{"compound": "β-Ga2O3", "space_group": "No. 12", "method": "G0W0 from HSE06", "minimum direct G0W0 band gap (HSE06 starting point) [eV]": 5.44, "difference between the lowest direct and fundamental band gaps (E_dir − E_g) from G₀W₀ on top of HSE06 [eV]": 0.03, "experiment": "smallest direct gap = 4.9 eV (β, ARPES)"}
{"compound": "Ca2VO3", "space_group": "No. 164", "system": "(10-12) surface plane", "method": "r²SCAN+U", "surface formation energy [J/m2]": 0.9}
{"compound": "Cu2MnTe2", "space_group": "No. 164", "method": "DFT (r2SCAN)", "maximum magnetic moment on an individual atom [μ_B]": 4.43, "μ_0M_s [T]": 0.00, "FM stabilisation energy against the most favourable competing order [meV per magnetic atom]": -17.4}
{"compound": "TiTa2VCr5", "space_group": "No. 44", "method": "DFT (r2SCAN)", "bulk elastic modulus [GPa]": 236}
{"compound": "Sr2NbMoO6", "space_group": "No. 14", "method": "DFT (r2SCAN)", "cell volume per atom [Å³ per atom]": 13}
{"compound": "CuWO4", "space_group": "No. 15", "method": "r²SCAN+U", "bulk elastic modulus [GPa]": 4, "experiment": "CuWO4 (P-1): bulk modulus = 139 GPa"}
{"compound": "LaCo4Ru", "space_group": "Cmmm", "system": "(201) surface", "method": "DFT-PBEsol", "WF [eV]": 3.8}
{"compound": "MnFeSe2I", "space_group": "No. 11", "method": "r²SCAN+rVV10", "cell volume per atom [Å³ per atom]": 25}
{"compound": "ZnAl2SiO6", "space_group": "No. 13", "method": "DFT (r2SCAN)", "formation energy per atom [eV atom⁻¹]": -2.9}
{"compound": "ordered Sc0.8In0.2N", "space_group": "No. 166", "method": "DFT (r2SCAN)", "formation energy per atom [eV atom⁻¹]": -1.7}
{"compound": "WCuSi2", "space_group": "No. 139", "method": "DFT (r2SCAN)", "magnetic moment [μ_B/atom]": 0.0}
{"compound": "Ti3BO", "space_group": "No. 62", "system": "(120) surface plane", "method": "DFT (r2SCAN)", "WF [eV]": 3.5}